Simulation summary

Crystal, Case, Theory, Remark, Result
"α-Ga2O3:F (R-3c) with F_O on 2.08% of O sites, 1.3×10²¹ cm⁻³", "neutral dopants on a regular lattice, r2SCAN cell of the dopant-free crystal, SOC off", HSE06 on r2SCAN geometries, this method missed its lab check, computed doping-induced change in the separation of the host-like conduction and valence band edges -0.180 eV
interstitial Ti in amorphous SiO2, "charge +1 e, most stable site in each amorphous cell, cell-averaged", r2SCAN, a learned potential made the glass, Bader partial charge of titanium 1.93 e; total magnetic moment 1 Bohr magnetons